DFT results

[DFT (PBEsol)] CuAu-ordered AsGa2P (P-4m2), (001) biaxial strain, ε = -4.5%: direction-averaged hole mass mh (harmonic mean) = 0.155 m₀, energy relative to the unstrained structure = 38.78 meV per atom, average in-plane stress (tensile positive) = -6.740 GPa
[DFT (PBEsol)] MgZn4O5 (R3m): direction-averaged hole mass mh (harmonic mean) = 0.538 m₀
[AM05] GeBi4Te7 (P-3m1), at 3 GPa: direction-averaged hole mass mh (harmonic mean) = 0.043 m₀
[mBJ] CdSnSiGeO7 (P1), -1.2% uniaxial strain along [010] (remark: doubtful): direction-averaged hole mass mh (harmonic mean) = 2.268 m₀
[DFT (PBE)] Al4AsP3 (R3m): direction-averaged hole mass mh (harmonic mean) = 0.340 m₀, Hill shear modulus = 45.25 GPa, Young's modulus (Voigt–Reuss–Hill average) = 113.9 GPa, c11 = 147.5 GPa, c12 = 48.88 GPa
[r2SCAN+rVV10] AlGaSb2 (Cm), +1.6% [001] uniaxial strain: direction-averaged hole mass mh (harmonic mean) = 0.167 m₀
[DFT-LDA] MgSe2Zn (Cm), +2.4% [001] uniaxial strain: direction-averaged hole mass mh (harmonic mean) = 0.335 m₀
[DFT-LDA] STe4Zn5 (R3m): direction-averaged hole mass mh (harmonic mean) = 0.193 m₀
[r2SCAN meta-GGA] MgCo2O4 (Pmmn), -3.6% biaxial strain in the (100) plane, other dimensions held (remark: doubtful): direction-averaged hole mass mh (harmonic mean) = 3.072 m₀
[DFT-LDA] Li2NbO6Sb (R3) (remark: doubtful): direction-averaged hole mass mh (harmonic mean) = 2.238 m₀
[r2SCAN+D3(BJ)] AlGaInN3 (Imm2): direction-averaged hole mass mh (harmonic mean) = 0.422 m₀
[DFT (PBE)] Al2GaInO6 (R3), -3% [11-20] uniaxial strain: direction-averaged hole mass mh (harmonic mean) = 2.598 m₀, energy relative to the unstrained structure = 8.429 meV per atom, uniaxial stress (tension positive) = -8.694 GPa
[DFT-LDA] tungsten(VI) oxide (WO3) (Cmcm): direction-averaged hole mass mh (harmonic mean) = 1.786 m₀
[GLLB-SC] CsCl-type rubidium iodide (Pm-3m): direction-averaged hole mass mh (harmonic mean) = 1.018 m₀
[DFT (PBEsol)] zirconium titanate (ZrTiO4) (P4/mmm) (remark: doubtful): direction-averaged hole mass mh (harmonic mean) = 0.608 m₀
[DFT (PBE)] GeN4Si2 (P2_1/m), +2.4% [001] uniaxial strain: direction-averaged hole mass mh (harmonic mean) = 1.259 m₀, uniaxial stress (tension positive) = 6.861 GPa
[r2SCAN meta-GGA] AgCl6CsKLa (F-43m): direction-averaged hole mass mh (harmonic mean) = 0.936 m₀
[vdW-DF-C09] Li2H6SeSO10 (P1) (remark: doubtful): direction-averaged hole mass mh (harmonic mean) = 4.325 m₀
[PBE+D3] AlSb (F-43m), +0.5% uniaxial strain along [111]: direction-averaged hole mass mh (harmonic mean) = 0.175 m₀ [experiment: unstrained AlSb (F-43m): hole mass = 0.4 m_e (mean value)]
[TASK] AlAs4Ga2In (Cm), -1.5% [001] uniaxial strain: direction-averaged hole mass mh (harmonic mean) = 0.201 m₀
[r2SCAN meta-GGA] barium dititanate (BaTi2O5) (C2/m), (001) biaxial strain, ε = -1.5%: direction-averaged hole mass mh (harmonic mean) = 4.626 m₀
[r2SCAN meta-GGA] SnC (P63mc): direction-averaged hole mass mh (harmonic mean) = 0.222 m₀
[rev-vdW-DF2] MgO4Pb3 (I4mm), (001) biaxial strain, ε = +0.75% (remark: doubtful): direction-averaged hole mass mh (harmonic mean) = 3.784 m₀
[r2SCAN+D3(BJ)] CdI2-type magnesium iodide (P-3m1), (0001) biaxial strain, ε = +2.4%: direction-averaged hole mass mh (harmonic mean) = 0.687 m₀, energy relative to the unstrained structure = 6.902 meV per atom, average in-plane stress (tensile positive) = 1.323 GPa
[mBJ+SOC] C4Si3Sn (P-43m), (111) biaxial strain, ε = +1%: direction-averaged hole mass mh (harmonic mean) = 0.693 m₀
[r2SCAN meta-GGA] zirconium germanate (ZrGeO4) (I-4m2), at 6 gigapascals: direction-averaged hole mass mh (harmonic mean) = 4.571 m₀
[DFT (PBEsol)] Ga5AlP6 (Cm), -2% biaxial strain in the (001) plane: direction-averaged hole mass mh (harmonic mean) = 0.242 m₀, energy relative to the unstrained structure = 10.56 meV per atom, average in-plane stress (tensile positive) = -4.173 GPa
[DFT (PBEsol)] NbO5Ta (P2/m), [010]–[100] shear strain: +3.38% (remark: doubtful): direction-averaged hole mass mh (harmonic mean) = 2.019 m₀
[DFT (PBEsol)] GeSi9 (Cm), +1% [010] uniaxial strain: direction-averaged hole mass mh (harmonic mean) = 0.207 m₀, energy relative to the unstrained structure = 1.002 meV per atom, uniaxial stress (tension positive) = 1.561 GPa
[DFT (PBEsol)] Li2NbO6Ta (R3): direction-averaged hole mass mh (harmonic mean) = 2.041 m₀
[DFT (PBE)] tetragonal SZO, uniaxial [001] strain of +1.6%, laterally clamped (remark: doubtful): direction-averaged hole mass mh (harmonic mean) = 2.401 m₀
[r2SCAN meta-GGA] chalcopyrite lithium indium telluride: direction-averaged hole mass mh (harmonic mean) = 0.389 m₀, Hill shear modulus = 11.80 GPa, Young's modulus (Voigt–Reuss–Hill average) = 30.75 GPa, c11 = 34.67 GPa, c12 = 19.08 GPa